Computed values

Task: estimate the MACE-MPA-0 (machine-learned potential) result for Au2SrZn2 [I4/mmm].
Answer: bulk elastic modulus 58 GPa

Task: estimate the DFT-PBEsol result for Cd2F6Mg [P-31m] (at the lattice parameters of MgZn2F6) (remark: without LO-TO splitting).
Answer: highest phonon wavenumber at q = 0 (without LO–TO splitting) 591 cm⁻¹

Q: What does DFT-r2SCAN give for ordered In0.5Ga0.25Al0.25As [Cm]?
A: The E_f is -0.4 eV/atom.

Task: estimate the DFT-PBEsol result for RuCu2Al4 [I4/mmm].
Answer: bulk elastic modulus 140 GPa